{"compound": "bare W(110) vs. a-SiO2 (4.1 OH/nm²)", "system": "initial uptake of (tert-butylimido)tris(dimethylamido)tantalum after the inhibitor aniline (100 Pa; a full layer wherever it stays), precursor at 10 Pa", "method": "transition-state theory on rev-vdW-DF2//r²SCAN+rVV10 (no better than guessing on published processes)", "remark": "this method missed its lab check on sticking probabilities; first steps on ideal surfaces, not a film's selectivity; one patch of a glass that a learned potential made; the slab has a lower form; this approach missed its lab check on selectivity; uptake on W(110) is rough", "log10 of the uptake selectivity for W(110) over SiO2 (ratio of rates) at 150 °C": -4.5, "log10 of the uptake selectivity for W(110) over SiO2 (ratio of rates) at 250 °C": -5.7, "log10 of the uptake selectivity for W(110) over SiO2 (ratio of rates) at 350 °C": -6.3}